[r2SCAN+rVV10] LuRb6S4 (P63mc): S 3p-band center vs. EF (occupied states) = -4.02 eV
[r2SCAN+rVV10] Ba2SiAsP (Pmmn): As 4p-band center vs. EF (occupied states) = -2.27 eV, P 3p orbital occupancy per atom = 4.2, P 3p-band center vs. EF (occupied states) = -3.14 eV
[r2SCAN+rVV10] AgGeTeS (Cm): Te 5s-band center vs. EF (occupied states) = -11.59 eV, Te 5p orbital occupancy per atom = 4.1, Te 5p-band center vs. EF (occupied states) = -3.23 eV, S 3p orbital occupancy per atom = 4.7, S 3p-band center vs. EF (occupied states) = -3.26 eV
[r2SCAN] Mn2HfSiC (Cmcm): C 2p-band center vs. EF (occupied states) = -4.28 eV
[r2SCAN+rVV10] LaRhBi2 (I4/mmm): Bi 6s-band center vs. EF (occupied states) = -11.12 eV, Bi 6p orbital occupancy per atom = 3.3, Bi 6p-band center vs. EF (occupied states) = -2.87 eV
[r2SCAN] PdY6Se2S3 (C2/m): S 3p-band center vs. EF (occupied states) = -5.43 eV
[r2SCAN+rVV10] La5As4Se (C2/m): As 4p-band center vs. EF (occupied states) = -2.30 eV, Se 4p orbital occupancy per atom = 4.5, Se 4p-band center vs. EF (occupied states) = -3.99 eV
[r2SCAN+rVV10] Bi5InCd2 (Cm): Bi 6s-band center vs. EF (occupied states) = -10.95 eV, Bi 6p orbital occupancy per atom = 3.3, Bi 6p-band center vs. EF (occupied states) = -2.78 eV